DFT results

[DFT (PBEsol)] trigonal gallium aluminum arsenide (GaAl2As3) in P3m1: cell length a = 4.015 Å, lattice parameter c = 19.65 Å, calculated density = 4.219 g/cc, avg. NN distance r_NN = 2.456 Å